Calculated properties

r2SCAN run on SnZnTe2, neutral point defect v(Te) (next to 3 Zn) in a sheet, 36-atom host supercell finished: height between the outermost atoms = 5.405 Å, mean outward shift of the defect site's first shell of neighbours = 1.138 Å, largest shift of a host atom = 1.141 Å
PBEsol run on Sb6S4Se2Te3, neutral point defect v(Sb) (site 5 of 6) in a sheet, 30-atom host supercell finished: height between the outermost atoms = 7.144 Å, mean outward shift of the defect site's first shell of neighbours = -0.364 Å, largest shift of a host atom = 2.130 Å
r2SCAN run on Pd5SnSe2, neutral point defect Sn(Se) in a sheet, 32-atom host supercell finished: height between the outermost atoms = 7.285 Å, mean outward shift of the defect site's first shell of neighbours = -0.010 Å, largest shift of a host atom = 0.028 Å
PBEsol run on PbGe2Br6, neutral point defect v(Br) (next to 2 Ge and 1 Pb) in a sheet, 27-atom host supercell finished: height between the outermost atoms = 3.472 Å, mean outward shift of the defect site's first shell of neighbours = -0.170 Å, largest shift of a host atom = 0.314 Å
r2SCAN run on Ga6Se5S, neutral point defect v(Se) (site 4 of 5) in a sheet, 36-atom host supercell finished: height between the outermost atoms = 5.016 Å, mean outward shift of the defect site's first shell of neighbours = -0.261 Å, largest shift of a host atom = 0.340 Å
PBEsol run on Rb2MgHF3, thin (100)-oriented layer, film thickness ca. 10 Å, Miller indices {100} in the underlying tetragonal lattice, K substitution at the outermost Rb positions finished: height between the outermost atoms = 8.192 Å, distance from a replaced site to the nearest atom of the rest of the film = 2.693 Å
PBEsol run on NiSe2, Br substituting for Se in a sheet, 3.12% Br finished: height between the outermost atoms = 2.890 Å, mean distance from the doped site to its 3 nearest neighbours = 2.582 Å, change in area per atom = -0.581 %
HSE06 run on ordered W0.5Mo0.5S1.5Se0.5, neutral point defect S(W) in a sheet, 36-atom host supercell finished: height between the outermost atoms = 3.415 Å, mean outward shift of the defect site's first shell of neighbours = 0.041 Å, largest shift of a host atom = 0.193 Å
PBEsol run on TaPtS2Se2, point defect Cl(Se) (next to 2 Pt and 1 Ta) in a sheet, 6.25% Cl-doped finished: height between the outermost atoms = 3.803 Å, mean distance from the doped site to its 3 nearest neighbours = 2.870 Å, change in area per atom = 0.223 %
r2SCAN run on AlPSiS, neutral Si vacancy in a sheet, 48-atom cell finished: height between the outermost atoms = 4.538 Å, mean outward shift of the defect site's first shell of neighbours = -0.625 Å, largest shift of a host atom = 0.995 Å
r2SCAN run on ordered Zr0.25Ti0.75Se2, neutral point defect v(Ti) in a sheet, 36-atom host supercell finished: height between the outermost atoms = 3.300 Å, mean outward shift of the defect site's first shell of neighbours = 0.057 Å, largest shift of a host atom = 0.226 Å
HSE06 run on CaPb2Br6, neutral point defect v(Br) (next to 1 Ca and 2 Pb) in a sheet, 27-atom host supercell finished: height between the outermost atoms = 3.528 Å, mean outward shift of the defect site's first shell of neighbours = -0.068 Å, largest shift of a host atom = 0.410 Å
r2SCAN run on RhGaSe3, neutral point defect v(Ga) in a sheet, 20-atom host supercell finished: height between the outermost atoms = 6.811 Å, mean outward shift of the defect site's first shell of neighbours = -0.097 Å, largest shift of a host atom = 0.514 Å
PBEsol run on TaMnTe2, neutral point defect v(Te) (4-fold site) in a sheet, 32-atom host supercell finished: height between the outermost atoms = 4.640 Å, mean outward shift of the defect site's first shell of neighbours = -0.008 Å, largest shift of a host atom = 0.182 Å
HSE06 run on Ag2CdP2S6, neutral P-on-Ag antisite in a sheet, 33-atom cell finished: height between the outermost atoms = 3.632 Å, mean outward shift of the defect site's first shell of neighbours = 0.043 Å, largest shift of a host atom = 0.733 Å
r2SCAN run on BiSbTe2Se, neutral point defect Se(Te) (site 1 of 4) in a sheet, 20-atom host supercell finished: height between the outermost atoms = 7.673 Å, mean outward shift of the defect site's first shell of neighbours = -0.033 Å, largest shift of a host atom = 0.174 Å